Calculated properties

With PET-MAD-S 1.6 (machine-learned potential), we obtain for IrPt3Ge2Si2 (space group Pm) a shear modulus (Hill average) of 65.03 GPa and a Young's modulus (Hill average) of 169.9 GPa. With GGA-PBE, we obtain for an oxygen dopant on a chlorine site in K2PdCl6 (space group Fm-3m) (substituted fraction x = 1/24) (remark: doubtful) a net spin moment of the cell of 1 μB and a largest spin moment on one atom of 0.702 μB. Calculations on GaAl2P2As (010) (space group Imm2) (t_film = 17.8 Å) with GGA-PBE yield a mean distance to the nearest neighbour of 2.386 Å, a distance between the film's outermost nuclei of 16.20 Å and a shortest distance between two atoms of 2.344 Å. Calculations on the (110) surface of SnPbS2 (space group P4/mmm) (11.8 Å film) with HSE yield an electron affinity of 2.9 eV. Calculations on LaNiBP (space group P4/nmm) with GGA-PBEsol (remark: without LO-TO splitting) yield a highest zone-center phonon of 647 cm⁻¹. With GGA-PBE, we obtain for the (110) facet of clausthalite (PbSe) (t_film = 8.8 Å) an electron affinity of 3.6 eV. In the lab, PbSe (Fm-3m) shows an electron affinity of 4.2 eV. With SCAN, we obtain for a sheet of Ga2TeSe (space group P63mc) (1 layer) an electron effective mass of 0.17 electron masses. With LDA, we obtain for a (11-20) film of CoNiGeSi3 (about 8 Å thick, with Pd for the outermost Co) a calculated band gap of 0.0 eV. With revPBE, we obtain for In5GaPSb4As (space group Cm) (remark: doubtful: it includes the strain energy of another functional's geometry) an energy of mixing from In5GaPSb5 and In5GaPAs5 in the Cm structure of 5.767 meV/atom. Calculations on ordered ZnS0.25Se0.25Te0.5 (space group Pmm2) with GGA-PBE yield a calculated band gap of 0.9 eV. Calculations on Cd4S2TeSe (space group Pm) with LDA (remark: doubtful: it includes the strain energy of another functional's geometry) yield an energy of mixing from Cd2SSe and Cd2STe in the Pmn21 structure of 4.311 meV/atom. Calculations on Co3Cu (space group Pm-3m) with EAM (force field) yield a volume of 11 Å³ per atom. Calculations on ordered Ti2Ta0.5Nb0.5Ru3 (space group Amm2) with GGA-PBEsol yield a formation energy of -0.6 eV per atom. Calculations on Y3Ga2InN6 (space group Cm) with GGA-PBE yield an electron effective mass of 0.18 electron masses. With GGA-PBE, we obtain for InGaAlAs3 (space group Cm) an electron effective mass of 0.03 electron masses. With rev-vdW-DF2, we obtain for LiHg3 (0001) (space group P63/mmc) (t_film = 4.7 Å) a work function of 4.1 eV. Calculations on a neutral gallium vacancy defect in GaP (space group I-4m2) (+1.2% biaxial (001) strain, 32-atom supercell, P-rich conditions) with PBE+D3 (remark: doubtful: it includes the strain energy of another functional's geometry) yield a formation energy of 3.7 eV. Calculations on TaVRu2 (110) (space group P4/mmm) (t_film = 4.1 Å) with r²SCAN yield a mean distance to the nearest neighbour of 2.537 Å, a distance between the film's outermost nuclei of 2.118 Å and a shortest distance between two atoms of 2.497 Å. Calculations on a sheet of SnGeSe2 (space group Pmc21) (1 layer) with r2SCAN+rVV10 yield a calculated band gap of 1.2 eV. Calculations on CuAuSn (001) (space group I4/mmm) (t_film = 6.5 Å) with WC (remark: doubtful: it includes the strain energy of another functional's geometry) yield a surface energy of 0.7 J/m². With GGA-PBEsol, we obtain for SiC (11-20) (space group P63/mmc) (t_film = 8.6 Å) a work function of 5.4 eV. Experiment gives SiC (4H, P63mc) a work function of 4.5 eV. Calculations on a bismuth dopant on a germanium site (next to 4 Ge) in Ge2Si (space group Imma) (substituted fraction x = 1/20) with r²SCAN yield a calculated widest gap near the Fermi level of 0.604 eV and a calculated gap between filled and empty levels of 0.000 eV. With PET-OMat-S (machine-learned potential), we obtain for a neutral selenium vacancy defect (site 2 of 3) in ordered MoS1.25Se0.75 (space group P3m1) (relative to the pure elements, supercell of 36 atoms) (remark: doubtful: it includes the strain energy of another functional's geometry) a formation energy of 2.3 eV. With GGA-PBE, we obtain for a (100)-oriented film of MoPt (thickness ≈ 11 Å, indexed as {0001} in the underlying hexagonal cell, Ti substituted for the outermost Mo) a work function of 4.7 eV. Calculations on a free-standing 2D crystal of ordered In0.5Ga0.5S (space group R3m) (1L) with PBE0@PBE (remark: doubtful) yield an electron affinity of 3.6 eV. Calculations on Sr substituting for K in KO3Cl phase II (space group R3m) (1 in 7) with GGA-PBE yield a largest spin moment on one atom of 0.194 μB. With WC, we obtain for La2YNbO7 (space group Ama2) (remark: doubtful: it includes the strain energy of another functional's geometry) a formation energy of -3.5 eV per atom. Calculations on CoB (space group Pnma) with r²SCAN (remark: doubtful: the average over energy may be far from the value at the Fermi level itself, and can even change the other way) yield a density of states within about 0.4 eV of the Fermi level of 0.278 states/eV per atom. Calculations on a free-standing 2D crystal of beta-CdH2O2 (3-layer-thick film) with optB88-vdW yield a cleavage energy of 0.6 J/m². With HSE, we obtain for ordered Sn0.5Ge0.5O2 (110) (space group I41md) (t_film = 7.0 Å) an electron affinity of 6.0 eV. With PBEsol+D3, we obtain for Al substituting for Si in Mg2GeSiN4 (space group P21) (1 in 4) (remark: doubtful: it includes the strain energy of another functional's geometry) a substitution energy of 2.3 eV. With GGA-PBE, we obtain for ordered Cd0.5Hg0.5Se0.5Te0.5 (11-20) (space group P3m1) (t_film = 9.1 Å) a calculated smallest direct gap of 1.117 eV.